First-principles data

Li13Cr5O18 (C2); r2SCAN+U+rVV10; formation enthalpy: -2.1 eV per atom
cubic KBaSb (F-43m, No. 216); r2SCAN; formation enthalpy: -1.0 eV per atom
V2CrH6 (Immm); r2SCAN; formation enthalpy: -0.2 eV per atom
orthorhombic Sc5Ni3C6 (Pmm2, No. 25); r2SCAN; formation enthalpy: -0.5 eV per atom
Mn3Os3Si2P (P-62m); r2SCAN; formation enthalpy: -0.4 eV per atom
Sr2CoGa2O7 (P-421m); HSE06; formation enthalpy: -2.1 eV per atom
triclinic Li2Ni3Al2O8 (P1, No. 1); r2SCAN+U; formation enthalpy: -2.1 eV per atom
triclinic NaLuMnSc2F12 (P1, No. 1); r2SCAN; formation enthalpy: -3.9 eV per atom
orthorhombic Rb2Ag2SiTe4 (Ccce, No. 68); r2SCAN+rVV10; formation enthalpy: -0.6 eV per atom
tetragonal AgInI4 (I-4, No. 82); r2SCAN; formation enthalpy: -0.5 eV per atom
monoclinic KTlO (C2/m, No. 12); r2SCAN+rVV10; formation enthalpy: -1.1 eV per atom
trigonal CdXe2Br2 (P-3m1, No. 164); r2SCAN+rVV10; formation enthalpy: -0.7 eV per atom
Li2NiSb (F-43m); PBE; formation enthalpy: -0.5 eV per atom
Th2SeS2 (Pnma), no spin; r2SCAN+rVV10; formation enthalpy: -2.2 eV per atom
tetragonal Ta3Ir13P2 (P4/mmm, No. 123); r2SCAN; formation enthalpy: -0.7 eV per atom
CdIr2O6 (P-31m); r2SCAN; formation enthalpy: -0.9 eV per atom
Engel's salt (KMgH9C2O10); PBE0; formation enthalpy: -1.4 eV per atom
monoclinic PrNiTeO6 (P2_1/c, No. 14); r2SCAN; formation enthalpy: -1.9 eV per atom
Sr3SiH2 (Pnma); r2SCAN; formation enthalpy: -0.5 eV per atom
HgAuI3 (I4122); PBE; formation enthalpy: -0.2 eV per atom
monoclinic zinc indium sulfide (C2/c, No. 15); PBE; formation enthalpy: -0.6 eV per atom
Cu2ZnGeS4 (P-42c); r2SCAN; formation enthalpy: -0.6 eV per atom
tetragonal BaLaMnFeO6 (I-4, No. 82); r2SCAN; formation enthalpy: -2.7 eV per atom
tetragonal NiPdS2 (P4_2/m, No. 84); PBE; formation enthalpy: -0.4 eV per atom